First-principles data

At the N12 level, CaMgRu2O6 (P312) (remark: not the ground state) shows a magnetization M of 0.13 μB/atom.
At the HSE06 level, NiO4Te (Imma) (remark: not the ground state) shows a magnetization M of 0.33 μB/atom.
At the HISS level, the (1 1 0) intermetallic Pt2Ni8Ga surface (C2/m) (3.5 Å film) shows a magnetization M of 0.75 μB/atom.
According to PBEsol, a (11-20)-oriented film of nickel trifluoride (about 10 Å thick, with Br for the outermost F) has a magnetization M of 0.41 μB/atom.